| formula | case | method | remark | 0 K thermochemical threshold energy [eV] |
|---|---|---|---|---|
| the gas-phase ion-pair formation e⁻ + InCl2(PH3) → InCl2⁻ + PH3⁺ + e⁻ | - | B2GP-PLYP-D3(BJ)//ωB97X-D3(BJ) | not checked against measurements | 6.83 |
| electron-impact fragmentation of IrBr(CO) gas into the anion IrBr⁻ and the cation CO⁺ | - | ωB97M-V//ωB97X-D3(BJ) | not checked against measurements; a ground state's spin is unsure | 14.71 |
| gas-phase dissociative ionization e⁻ + Zr(OiPr) → Zr⁺ + OiPr + 2 e⁻ | - | B2GP-PLYP-D3(BJ)//ωB97X-D3(BJ) | not checked against measurements; spin-contaminated; an atom's spin-orbit lowering may be too small | 11.47 |
| the gas-phase dissociative ionization e⁻ + SiH2(OtBu) → SiH(OtBu)⁺ + H + 2 e⁻ | - | ωB97M-V//ωB97X-D3(BJ) | not checked against measurements | 10.24 |
| Cl-loss channel forming SiCl3OSiCl2⁻ in DEA to gaseous (SiCl3)2O | parent molecule: hexachlorodisiloxane | PBE0-D3(BJ)//ωB97X-D3(BJ) | not checked against measurements | 1.78 |
| Br-loss channel forming MoO⁻ in DEA to gaseous MoOBr | - | PBE0-D3(BJ)//ωB97X-D3(BJ) | not checked against measurements; a ground state's spin is unsure | 3.14 |
| gas-phase electron-impact dissociative ionization Mo(CO)3(PF3) + e⁻ → PF3⁺ + Mo(CO)3 + 2e⁻ | - | PBE0-D3(BJ)//ωB97X-D3(BJ) | not checked against measurements | 12.68 |
| the gas-phase dissociative electron attachment e⁻ + SnMe2(NMe2) → SnMe(NMe2) + CH3⁻ | - | ωB97M-V//ωB97X-D3(BJ) | not checked against measurements | 1.18 |